Calculated properties

Q: What does PBE give for Zr2SnPtS8 (C2/m, no. 12)?
A: The energy measured from that of the C2/m ordering with an unlike-pair fraction of 67% is -0.131 meV per atom.

Task: estimate the TASK result for 4H-SiC (-1.5% equibiaxial strain in (0001)).
Answer: calculated direct gap Eg,dir 4.130 eV
In experiments on unstrained SiC (3C, F-43m), the smallest direct gap is 6.0 eV (298 K).

Q: What does r2SCAN+rVV10 give for ZnCdPbO3 (P4mm) (at 1.5 GPa)?
A: The atomic volume is 15.2 Å3/atom.

Task: estimate the rigid-ion Morse (force field) result for Ba2SnTiO6 (Fm-3m, no. 225).
Answer: ΔE relative to P4/mmm -6.86 meV per atom

Q: What does SevenNet-l3i5+D3(BJ) (machine-learned potential) give for α-Li3N ((0001)-plane biaxial strain: +1%, cell clamped out of plane)?
A: The ΔE vs. the undeformed cell is 1.200 meV per atom and the average in-plane normal stress (+ tensile, − compressive) is 1.777 GPa.

Task: estimate the PBE result for Al3PAs2 (P3m1, no. 156) (in the unit cell of Ga3PAs2).
Answer: C13 34.55 GPa, C33 142.8 GPa, C44 37.25 GPa, ν_VRH 0.251, polycrystalline longitudinal elastic wave velocity vl 6.305 km/s and vt (polycrystal) 3.635 km/s

Task: estimate the PBEsol result for ScTa (Pmmn, no. 59).
Answer: calculated electronic band gap 0.00 eV

Task: estimate the PBE result for ordered Ge0.75Si0.25 (R-3m, no. 166) (+0.5% equibiaxial strain in (0001)).
Answer: calculated direct gap Eg,dir 0.265 eV

Task: estimate the PBEsol result for ordered Ga0.75Al0.25As (R3m, no. 160).
Answer: unit cell dimension a 4.005 Å, c-axis length 39.23 Å, mass per unit volume 4.898 g cm⁻³, ⟨dNN⟩ 2.451 Å, d_min(Ga–first shell) 2.449 Å and maximum distance from Ga to its first-shell neighbors 2.455 Å

Task: estimate the GFN1-xTB (tight binding) result for WMoS2Se2 (P-6m2) (remark: doubtful: it relaxed to a cell whose proportions differ from the given one's by over 8%; without LO-TO splitting).
Answer: highest Γ-point phonon frequency 398 cm⁻¹

Task: estimate the r²SCAN result for fcc Ti.
Answer: DOS near EF (about ±0.2 eV) 1.567 states/eV per atom, average band velocity magnitude at EF 3.482 10⁵ m/s, Voigt–Reuss–Hill shear modulus 39.09 GPa, aggregate Young's modulus Y (VRH) 105.0 GPa and energy relative to hcp 71.55 meV per atom
In experiments on Ti (P63/mmc), the shear modulus is 44.8 GPa (polycrystal, annealed) and the Young's modulus is 105 GPa (293 K).

Q: What does rVV10 give for molybdomenite (PbSeO3) (+1.6% equibiaxial strain in (001))?
A: The ΔE vs. the undeformed cell is 2.837 meV per atom and the average in-plane normal stress (+ tensile, − compressive) is 1.659 GPa.

Task: estimate the PET-MAD-S 1.6 (machine-learned potential) result for a 2D sheet of TlGaS2 (biaxial in-plane strain ε = -1%) (remark: without LO-TO splitting).
Answer: highest Γ-point phonon frequency 323 cm⁻¹

Q: What does PBEsol give for monoclinic AlNbO4?
A: The d_min(Nb–first shell) is 1.795 Å and the maximum distance from Nb to its first-shell neighbors is 2.294 Å.

Task: estimate the PBE+D3(BJ) result for HgGaSSe (P3m1, no. 156).
Answer: atomic volume 26.6 Å3/atom

Task: estimate the PBEsol result for PbCaZrSnO6 (F-43m, no. 216) (remark: doubtful).
Answer: directional harmonic mean hole mass ⟨1/mh*⟩⁻¹ 1.458 m0